Calculated properties

Calculations on La<sub>2</sub>Ru<sub>2</sub>Sn<sub>2</sub>N [C2/m] with DFT-r2SCAN yield an elastic constant C<sub>11</sub> of 166 GPa, an elastic constant C<sub>12</sub> of 58.9 GPa, an elastic constant C<sub>13</sub> of 48.8 GPa, an elastic constant C<sub>22</sub> of 145 GPa, an elastic constant C<sub>23</sub> of 81.3 GPa and an elastic constant C<sub>33</sub> of 130 GPa.